HISS gives L10 manganese aluminum a magnetic moment of 2.05 μ_B/atom.
vdW-DF-cx gives Ti3RuAg4 (space group P4/mmm) a magnetic moment of 0.09 μ_B/atom.
DD-PBE0 gives LiRuF6 (space group P312) (+3% biaxial strain in the (11-20) plane, other dimensions held) a magnetic moment of 0.38 μ_B/atom.
r2SCAN+rVV10 gives infinite-layer LaNiO₂ a magnetic moment of 0.23 μ_B/atom.
SCAN predicts that CuAl2-type diiron boride has a magnetic moment of 1.53 μ_B/atom. When it is measured, the saturation moment per atom is 1.27 μB (CuAl2 type).
DFT (r2SCAN) gives Ba₂FeO₃ (space group No. 71) a magnetic moment of 0.66 μ_B/atom.
DFT (r2SCAN) predicts that MnFe₃ (space group No. 194) has a magnetic moment of 3.08 μ_B/atom.
DFT (r2SCAN) predicts that ferric arsenate (space group No. 109) (remark: doubtful: the cell isn't fully relaxed) has a magnetic moment of 0.82 μ_B/atom.
DFT (LDA) gives CoPd₃ (space group No. 139) a magnetic moment of 0.73 μ_B/atom. When CoPd3 (phase not stated) is measured, the saturation moment per atom is 0.85 μB (extrapolated to 0 K and infinite field, magnetic induction).
r2SCAN+rVV10 predicts that Hf₂MnFeRu₄ (space group No. 139) (at the lattice parameters of Ta₂MnFeRu₄) has a magnetic moment of 0.94 μ_B/atom.
AM05 gives TiTaCoAl₅ (space group No. 123) (at the lattice parameters of TiTaNbAl₅) a magnetic moment of 0.28 μ_B/atom.
DFT (PBEsol) predicts that dicobalt silicide (space group No. 225) ((001)-plane biaxial strain: +1%) (remark: doubtful) has a magnetic moment of 0.18 μ_B/atom.
MS-PBEl gives FeAl (space group Imma) (remark: doubtful: it relaxed to a cell whose proportions differ from the given one's by over 8%) a magnetic moment of 0.97 μ_B/atom.
DFT (r2SCAN) predicts that MgFePt₂ (space group No. 123) ((001)-plane biaxial strain: -0.5%) has a magnetic moment of 0.93 μ_B/atom.
hybrid DFT (HSE06) predicts that B2 MnRh ((110)-plane biaxial strain: +2.4%) has a magnetic moment of 2.52 μ_B/atom.
optB86b-vdW predicts that L21 MnRh₂Ge has a magnetic moment of 1.16 μ_B/atom. As measured, it has a saturation moment per atom of 1.16 μB (L2_1 Heusler).
DFT (r2SCAN) gives FeAsSiO (space group No. 99) (remark: not the ground state) a magnetic moment of 0.00 μ_B/atom.
hybrid DFT (HSE06) gives Ti₂AgIn (space group No. 123) a magnetic moment of 0.51 μ_B/atom.
DFT (r2SCAN) predicts that CoAg₇ (space group No. 139) (at the lattice parameters of CoPd₇) has a magnetic moment of 0.23 μ_B/atom.
DFT (r2SCAN) gives CoPdAu₂In (space group No. 156) (remark: not the ground state) a magnetic moment of 0.43 μ_B/atom.
DFT (PBEsol) predicts that CoSnCl6 (space group R-3) has a magnetic moment of 0.38 μ_B/atom.
r2SCAN+rVV10 predicts that MnCo2Ge (space group Fm-3m) (-3% biaxial strain in the (001) plane) has a magnetic moment of 1.25 μ_B/atom. In the lab, unstrained MnCo2Ge (Fm-3m) shows a saturation moment per atom of 1.27 μB (low temperature compared to Tc, SQUID magnetometry).
PBEsol+SOC gives LuCo₄Ga (space group No. 216) a magnetic moment of 0.76 μ_B/atom.
DFT (PBEsol) predicts that BaMnO₂ (space group No. 63) (at the lattice parameters of BaCuO₂) has a magnetic moment of 0.90 μ_B/atom.
DFT (r2SCAN) predicts that Co₂ZnSn (space group No. 225) ((110)-plane biaxial strain: +0.8%) has a magnetic moment of 0.31 μ_B/atom.
hybrid DFT (HSE06) predicts that Ba₂MnO₃ (space group No. 71) has a magnetic moment of 0.59 μ_B/atom.
LDA+U predicts that GdFe₂Si₂ (space group No. 139) has a magnetic moment of 1.42 μ_B/atom.
hybrid DFT (HSE06) predicts that Ti₃Cu₂Zn (space group No. 123) has a magnetic moment of 0.54 μ_B/atom.
DFT (PBEsol) predicts that ZnRhF₆ (space group No. 148) ((0001)-plane biaxial strain: +1.6%) has a magnetic moment of 0.12 μ_B/atom.
vdW-DF-cx gives Ca2VO3 (space group Immm) (+1.6% uniaxial strain along [010], other dimensions held) a magnetic moment of 0.00 μ_B/atom.
DFT (PBEsol) predicts that CoPt₄Cd (space group No. 123) has a magnetic moment of 0.45 μ_B/atom.
LAK predicts that CsCl-type NiMn (+1.5% uniaxial deformation along [001]) has a magnetic moment of 2.47 μ_B/atom.